Simulation summary

According to DFT (PBE), Ba₃Zr₂S₄Te₃ in I4mm (under 6 GPa pressure) has a density of states within about 0.4 eV of the Fermi energy of 0.155 states/eV per atom. According to DFT (PBE), TiSi₂C₃ in P3m1 (+2% [0001] uniaxial strain) has an a-axis lattice constant of 3.154 angstrom, a lattice parameter c of 16.05 angstrom, a density ρ of 3.363 g/cm³, a nearest-neighbor distance averaged over all atoms of 1.936 angstrom, a shortest C–neighbor distance in the first coordination shell of 1.895 angstrom and a first-shell C bond distance (max.) of 2.127 angstrom. According to DFT (PBE), SnSi₅Ge₆ in P4̄m2 has a formation energy from the elements of 0.06 eV per atom. At the DFT (PBE) level, TaNb₂C₃ in Immm ((001) biaxial strain, ε = +0.5%) shows a density of states within about 0.2 eV of the Fermi energy of 0.344 states/eV per atom, an E_strained − E_unstrained of 1.112 meV per atom and an average in-plane stress (tensile positive) of 3.203 GPa. According to DFT (PBEsol), NbVO₅ in Cm ((001) biaxial strain, ε = +3%) has a CBM effective mass of 0.80 m₀. According to DFT (PBEsol), Ti₄MoAl₃ in Cm has a theoretical band-gap energy of 0.00 eV. At the EAM (force field) level, Ti₂MoCo in P4/mmm (remark: without LO-TO splitting) shows a highest-frequency Γ mode without LO–TO splitting of 258 cm-1. At the DFT-LDA level, Ba2AsSbS6 in Fm-3m shows a density ρ of 4.704 g/cm³, a nearest-neighbor distance averaged over all atoms of 2.621 angstrom, an a-axis lattice constant of 9.786 angstrom and a ⟨d⟩ from the As site to its 6 NNs of 2.400 angstrom. According to r2SCAN meta-GGA, La2ScAlO6 in P4/mmm has a theoretical band-gap energy of 3.41 eV. At the DFT (PBE) level, NiCuAl₂ in P4/mmm (+3% [001] uniaxial strain) (remark: doubtful) shows an E_strained − E_unstrained of 1.680 meV per atom and a σ_uniaxial (tensile > 0) of 1.832 GPa. At the r²SCAN+D3(BJ) level, Sn₄Se₅S₃ in Cm (remark: doubtful) shows a hole conductivity effective mass (directional harmonic mean) of 0.671 m₀. According to r2SCAN meta-GGA, W₄MoCAs₄ in P3m1 ((112̄0) biaxial strain, ε = -1.5%) has a density of states within about 0.2 eV of the Fermi energy of 0.366 states/eV per atom, an E_strained − E_unstrained of 10.14 meV per atom and an average in-plane stress (tensile positive) of -7.343 GPa. According to PET-OMAD-S (machine-learned potential), SnSi₃Ge₄ in Amm2 ((001) biaxial strain, ε = +2.4%) has a V/N of 23.4 Å³ per atom. According to SevenNet-0 (machine-learned potential), LaLuSc2O6 in P-3m1 has a V/N of 14.3 Å³ per atom. At the HSE06@PBE level, In₂Al₂P₃Sb in Cmm2 (ordered, space group Cmm2) shows a theoretical band-gap energy of 1.01 eV. According to DFT-LDA, SiSn in I4̄m2 has a formation energy from the elements of 0.28 eV per atom. At the Stillinger-Weber (force field) level, Cd₃HgSTe₃ in P3m1 (remark: without LO-TO splitting) shows a highest-frequency Γ mode without LO–TO splitting of 334 cm-1. According to DFT (PBEsol), YBi in Fm-3m (on the lattice of YSb) has an elastic modulus C44 of 19.24 GPa, a ν_VRH of 0.292, a speed of sound (longitudinal, polycrystalline) of 3.799 km/s, a S-wave velocity of the polycrystalline material of 2.058 km/s and a θ_D from elastic constants of 223.6 K. According to PET-OMAD-S (machine-learned potential), WMo in Ama2 ((010) biaxial strain, ε = +3.6%) has a V/N of 16.3 Å³ per atom. At the r2SCAN meta-GGA level, TaWAs2 in Pmm2 (-3.6% biaxial strain in the (100) plane) shows a V/N of 16.1 Å³ per atom. According to DFT (PBE), PdNi3Ge4 in Pm (-2.25% uniaxial strain along [001]) has a density of states within about 0.2 eV of the Fermi energy of 0.311 states/eV per atom, an E_strained − E_unstrained of 2.655 meV per atom and a σ_uniaxial (tensile > 0) of -2.537 GPa. At the r2SCAN meta-GGA level, AgFeC2O6 in R-3 (remark: not the ground state) shows a magnetic moment per atom of 0.50 μB per atom. According to DFT (PBE), MgLa₂CrO₆ in R3̄ (remark: doubtful) has a maximum site-projected spin moment of 1.643 μ_B. According to DFT (PBEsol), Li2TaNbO6 in R3 (+1% biaxial strain in the (0001) plane) has an a-axis lattice constant of 5.189 angstrom, a lattice parameter c of 13.71 angstrom, a density ρ of 5.978 g/cm³, a nearest-neighbor distance averaged over all atoms of 1.940 angstrom, a shortest Ta–neighbor distance in the first coordination shell of 1.911 angstrom and a first-shell Ta bond distance (max.) of 2.082 angstrom.